{"formula": "bare a-InGaZnO₄ surface", "case": "C atom (in C6H18N3Si; bonded to 3 H and N; C-N 1.45 Å; one of 5 alike) of reacted SiH(NMe2)3 (split into C6H18N3Si (on O and Zn) and H (on Ga)), at a coverage of 0.86/nm²", "xc": "PBEsol ΔSCF on r²SCAN+rVV10 geometries", "remark": "not checked against measurements; one small patch, and a learned potential made the glass; other products may be lower", "core-level C 1s binding-energy shift (relative to C bonded to 3 H and N in gaseous SiH(NMe2)3) [eV]": 0.54}